DFT results

[r²SCAN+rVV10] TaLuAs2 [P6_3/mmc]: density of electronic states g(E) within roughly 0.2 eV on either side of the Fermi level = 0.051 states/eV per atom
[DFT-r2SCAN] Zn2CdSe3 [P3m1]: V/N = 24.7 Å³/atom
[r²SCAN+D3(BJ)] thortveitite-type In2Si2O7, -1% uniaxial strain along [001]: E_strain = 0.573 meV/atom, uniaxial stress (tension positive) = -1.528 GPa
[DFT-PBEsol] AgCd [R-3m]: resistivity ρ at 300 K = 4.0 μΩ·cm; vs observed: AgCd (Pm-3m): resistivity = 6.6 μΩ cm (298 K)
[DFT-PBEsol] PbCd4Te5 [R3m]: ΔEf = -0.31 eV atom⁻¹
[DFT-PBEsol] In4P2AsSb [P3m1]: stiffness matrix element C44 = 20.81 GPa, polycrystalline Poisson's ratio ν (Hill average) = 0.308, HV (empirical estimate) = 3.681 GPa, aggregate compressional wave velocity VP = 4.086 km s⁻¹, speed of sound (shear waves, polycrystal) = 2.150 km s⁻¹, θD from elastic constants = 235.0 K
[optB88-vdW] AlGa3N3As [P3m1], +3.6% shear strain between [1-100] and [11-20]: density of electronic states g(E) within roughly 0.2 eV on either side of the Fermi level = 0.121 states/eV per atom
[DFT-PBEsol] Tl2HgSiSe4 [I-42m], +2.4% shear strain between [110] and [001]: E_strain = 0.396 meV/atom, σ_shear = 0.204 GPa
[rev-vdW-DF2] W2Mo2Te5Se3 [Pm]: average electron effective mass = 0.82 m₀
[DFT-r2SCAN] Al2In2N3Sb [Pm], +3% biaxial strain in the (100) plane: density of electronic states g(E) within roughly 0.2 eV on either side of the Fermi level = 0.109 states/eV per atom, E_strain = 18.62 meV/atom, ⟨σ∥⟩ (tension positive) = 5.800 GPa
[MACE-MPA-0 (machine-learned potential)] GaAl3Ag6Sr2 [P-6m2]: ΔEf = -0.24 eV atom⁻¹
[PET-OMat-S (machine-learned potential)] Hg5S2SeTe2 [R3m]: V/N = 31.6 Å³/atom
[DFT-r2SCAN] TaHfSi [Ima2]: ρ = 12.52 g/cm3, nearest-neighbor distance averaged over all atoms = 2.651 Å, lattice constant a = 5.128 Å, b lattice parameter = 6.337 Å, length of lattice vector c = 6.324 Å, closest interatomic contact involving tantalum = 2.686 Å
[HSE06+BSE] Al2S2ClBr [Cm]: binding energy of the first direct exciton = 0.838 eV, n(589 nm) with excitonic effects = 2.041
[r²SCAN+rVV10] ReWTeSe3 [Pmn2_1]: V/N = 21.9 Å³/atom
[DFT-PBEsol] Mg2Pb2STe2Se [Amm2]: calculated band gap = 0.00 eV